{"formula": "gas-phase reaction [Cd(OEt)2]2 → 2 Cd(OEt)2", "xc": "a collision-limit estimate on ωB97M(2)//PBE0-D3(BJ)", "remark": "not checked against measurements", "upper bound on log10(k∞/s⁻¹) at 200 °C": 1.2}
{"formula": "gas-phase reaction In(allyl)Cl2 → InCl2 + allyl", "xc": "a collision-limit estimate on CCSD(T)//PBE0-D3(BJ)", "remark": "not checked against measurements; the program warned about an electronic state", "upper bound on log10(k∞/s⁻¹) at 300 °C": 0.3}
{"formula": "gas-phase reaction Sr(NEt2)2 → Sr(NEt2) + NEt2", "xc": "a collision-limit estimate on PBE0-D3(BJ)", "remark": "not checked against measurements", "upper bound on log10(k∞/s⁻¹) at 400 °C": -0.3}
{"formula": "gas-phase reaction CuCp(NCMe) → CuCp + MeCN", "case": "NCMe: acetonitrile", "xc": "a collision-limit estimate on ωB97M-V//PBE0-D3(BJ)", "remark": "not checked against measurements; unsure, as CCSD(T) disagrees", "upper bound on log10(k∞/s⁻¹) at 200 °C": 2.4, "upper bound on log10(k∞/s⁻¹) at 300 °C": 5.0, "upper bound on log10(k∞/s⁻¹) at 400 °C": 6.8}
{"formula": "gas-phase reaction Nb(SiH3)Cl4 → NbCl4 + SiH3", "xc": "a collision-limit estimate on CCSD(T)//PBE0-D3(BJ)", "remark": "not checked against measurements", "upper bound on log10(k∞/s⁻¹) at 200 °C": 2.5}
{"formula": "the gas-phase reaction TiF(OMe)3 → Ti(OMe)3 + F", "xc": "a collision-limit estimate on ωB97M(2)//PBE0-D3(BJ)", "remark": "not checked against measurements", "upper bound on log10(k∞/s⁻¹) at 200 °C": -44.1, "upper bound on log10(k∞/s⁻¹) at 300 °C": -33.2, "upper bound on log10(k∞/s⁻¹) at 400 °C": -25.6}
{"formula": "gas-phase reaction Re(SiH3)(CO)5 → Re(CO)5 + SiH3", "xc": "a collision-limit estimate on ωB97M(2)//PBE0-D3(BJ)", "remark": "not checked against measurements", "upper bound on log10(k∞/s⁻¹) at 200 °C": -15.1, "upper bound on log10(k∞/s⁻¹) at 300 °C": -9.3, "upper bound on log10(k∞/s⁻¹) at 400 °C": -5.2}
{"formula": "gas-phase reaction Rh(tfac)3 → Rh(tfac)2 + tfac", "case": "tfac: trifluoroacetylacetonato", "xc": "a collision-limit estimate on PBE0-D3(BJ)", "remark": "not checked against measurements", "upper bound on log10(k∞/s⁻¹) at 400 °C": -0.2}
{"formula": "gas-phase reaction MgCp(SiMe3) → MgCp + SiMe3", "xc": "a collision-limit estimate on ωB97M-V//PBE0-D3(BJ)", "remark": "not checked against measurements", "upper bound on log10(k∞/s⁻¹) at 400 °C": -1.8}
{"formula": "gas-phase reaction Fe(CO)4(PF3) → Fe(CO)4 + PF3", "xc": "a collision-limit estimate on ωB97M(2)//PBE0-D3(BJ)", "remark": "not checked against measurements; far from the other functionals; a ground state's spin is unsure", "upper bound on log10(k∞/s⁻¹) at 400 °C": 0.3}
{"formula": "the gas-phase reaction Mn(C5Me5)2 → Mn(C5Me5) + C5Me5", "xc": "a collision-limit estimate on ωB97M(2)//PBE0-D3(BJ)", "remark": "not checked against measurements; the functionals disagree widely; far from the other functionals", "upper bound on log10(k∞/s⁻¹) at 200 °C": -26.6, "upper bound on log10(k∞/s⁻¹) at 300 °C": -18.2, "upper bound on log10(k∞/s⁻¹) at 400 °C": -12.4}
{"formula": "the gas-phase reaction ZrCl3(OAc) → ZrCl3 + OAc", "xc": "a collision-limit estimate on CCSD(T)//PBE0-D3(BJ)", "remark": "not checked against measurements; the program warned about an electronic state", "upper bound on log10(k∞/s⁻¹) at 200 °C": -38.6, "upper bound on log10(k∞/s⁻¹) at 300 °C": -28.6, "upper bound on log10(k∞/s⁻¹) at 400 °C": -21.6}
{"formula": "gas-phase reaction [Ba(OMe)2]2 → 2 Ba(OMe)2", "xc": "a collision-limit estimate on PBE0-D3(BJ)", "remark": "not checked against measurements", "upper bound on log10(k∞/s⁻¹) at 200 °C": -1.7, "upper bound on log10(k∞/s⁻¹) at 300 °C": 1.9, "upper bound on log10(k∞/s⁻¹) at 400 °C": 4.5}
{"formula": "gas-phase reaction InMe2(SiH3) → InMe(SiH3) + Me", "xc": "a collision-limit estimate on ωB97M-V//PBE0-D3(BJ)", "remark": "not checked against measurements", "upper bound on log10(k∞/s⁻¹) at 200 °C": -11.3, "upper bound on log10(k∞/s⁻¹) at 300 °C": -6.2, "upper bound on log10(k∞/s⁻¹) at 400 °C": -2.6}
{"formula": "gas-phase reaction Rh(Me-amd)(C2H4)2 → Rh(Me-amd)(C2H4) + C2H4", "case": "Me-amd: N,N'-dimethylacetamidinato", "xc": "a collision-limit estimate on PBE0-D3(BJ)", "remark": "not checked against measurements", "upper bound on log10(k∞/s⁻¹) at 200 °C": 1.1, "upper bound on log10(k∞/s⁻¹) at 300 °C": 4.2}
{"formula": "gas-phase reaction Zr(iBu)(OMe)3 → Zr(OMe)3 + iBu", "xc": "a collision-limit estimate on PBE0-D3(BJ)", "remark": "not checked against measurements", "upper bound on log10(k∞/s⁻¹) at 400 °C": -1.0}
{"formula": "gas-phase reaction MoCl5(PH3) → MoCl5 + PH3", "xc": "a collision-limit estimate on r2SCAN-D4//PBE0-D3(BJ)", "remark": "not checked against measurements", "upper bound on log10(k∞/s⁻¹) at 200 °C": 11.4, "upper bound on log10(k∞/s⁻¹) at 300 °C": 12.5}
{"formula": "gas-phase reaction Hf(iPr)(OMe)3 → Hf(OMe)3 + iPr", "xc": "a collision-limit estimate on CCSD(T)//PBE0-D3(BJ)", "remark": "not checked against measurements", "upper bound on log10(k∞/s⁻¹) at 200 °C": -11.0, "upper bound on log10(k∞/s⁻¹) at 300 °C": -5.6, "upper bound on log10(k∞/s⁻¹) at 400 °C": -1.8}
{"formula": "the gas-phase reaction Cr(CO)5(PF3) → Cr(CO)5 + PF3", "xc": "a collision-limit estimate on CCSD(T)//PBE0-D3(BJ)", "remark": "not checked against measurements", "upper bound on log10(k∞/s⁻¹) at 200 °C": -0.6, "upper bound on log10(k∞/s⁻¹) at 300 °C": 2.8, "upper bound on log10(k∞/s⁻¹) at 400 °C": 5.2}
{"formula": "gas-phase reaction Ni(PF3)4 → Ni(PF3)3 + PF3", "xc": "a collision-limit estimate on ωB97M-V//PBE0-D3(BJ)", "remark": "not checked against measurements", "upper bound on log10(k∞/s⁻¹) at 200 °C": 4.9, "upper bound on log10(k∞/s⁻¹) at 300 °C": 7.6, "upper bound on log10(k∞/s⁻¹) at 400 °C": 9.5}
{"formula": "gas-phase reaction Ba(OMe)2 → Ba(OMe) + OMe", "xc": "a collision-limit estimate on ωB97M-V//PBE0-D3(BJ)", "remark": "not checked against measurements", "upper bound on log10(k∞/s⁻¹) at 200 °C": -26.1, "upper bound on log10(k∞/s⁻¹) at 300 °C": -18.6, "upper bound on log10(k∞/s⁻¹) at 400 °C": -13.3}
{"formula": "the gas-phase reaction SiCl3(Me-amd) → SiCl3 + Me-amd", "case": "Me-amd: N,N'-dimethylacetamidinato", "xc": "a collision-limit estimate on CCSD(T)//PBE0-D3(BJ)", "remark": "not checked against measurements; the program warned about an electronic state", "upper bound on log10(k∞/s⁻¹) at 200 °C": -26.6, "upper bound on log10(k∞/s⁻¹) at 300 °C": -18.4, "upper bound on log10(k∞/s⁻¹) at 400 °C": -12.6}
{"formula": "the gas-phase reaction AlMeCl2(SMe2) → AlMeCl2 + Me2S", "xc": "a collision-limit estimate on r2SCAN-D4//PBE0-D3(BJ)", "remark": "not checked against measurements", "upper bound on log10(k∞/s⁻¹) at 200 °C": 6.9, "upper bound on log10(k∞/s⁻¹) at 300 °C": 8.9, "upper bound on log10(k∞/s⁻¹) at 400 °C": 10.3}
{"formula": "gas-phase reaction Cu(nacnac)(NH3) → Cu(nacnac) + NH3", "case": "nacnac: N,N'-dimethyl-2,4-pentanediiminato", "xc": "a collision-limit estimate on ωB97M-V//PBE0-D3(BJ)", "remark": "not checked against measurements", "upper bound on log10(k∞/s⁻¹) at 200 °C": 9.0, "upper bound on log10(k∞/s⁻¹) at 300 °C": 10.4, "upper bound on log10(k∞/s⁻¹) at 400 °C": 11.4}